Simulation summary

PBE predicts that cubic AlZnAu in F$\bar{4}$3m has a K$_{0}$ of 92 GPa.